First-principles data

Q: What does binary-encounter-Bethe (BEB) theory on G0W0 levels//ωB97X-D3(BJ) give for gaseous GeF4 (name: germanium tetrafluoride) (remark: not checked against measurements)?
A: The total EI cross section (20 eV) is 0.675 Å², the total EI cross section (30 eV) is 2.82 Å², the total EI cross section (50 eV) is 5.24 Å², the total EI cross section (70 eV) is 6.32 Å², the total EI cross section (100 eV) is 6.85 Å² and the total EI cross section (200 eV) is 6.36 Å².